[Hf(HPO$_4$)(OH)$_4$(H$_2$O)]²⁻(aq) (octahedral, singlet, ligand bound by 1 phosphoryl O, protonated at phosphoryl O; ligand, in any protonation state: phosphate) was studied in ωB97M-V/SMD//B3LYP-D4 with no outer waters, where its Wiberg bond order from Hf to the ligand's phosphoryl O equals 0.54, its lowest Wiberg bond order from Hf to hydroxide equals 0.58, its highest Wiberg bond order from Hf to hydroxide equals 0.79 and its Wiberg bond order from Hf to water equals 0.29.